Calculated properties

## zinc-blende BP [F-43m, cubic]
PBE+D3(BJ) results
bulk modulus: 171 GPa
expt.: bulk modulus 169 GPa

## WMo3 [P2/m], +0.75% biaxial strain in the (001) plane
SevenNet-l3i5 (machine-learned potential) results
energy relative to the unstrained cell: 1.309 meV/atom
mean in-plane stress, positive in tension: 1.705 GPa